formula & space group & method & remark & ΔE$_f$ [eV/atom] \\
\hline
ordered Rb$_{0.5}$K$_{0.5}$CaP & P4mm & GGA-PBEsol & - & -0.8 \\
Ba$_2$AgO$_4$ & I4/mmm & SevenNet-l3i5 (machine-learned potential) & - & -1.5 \\
Sc$_2$Co$_2$MnFeGe$_4$ & C222 & rMS-RPBEl & not the ground state; doubtful: it includes the strain energy of another functional's geometry & -0.5 \\
Cs3F2I & P-3m1 & DFT-LDA & doubtful: it includes the strain energy of another functional's geometry & -2.4 \\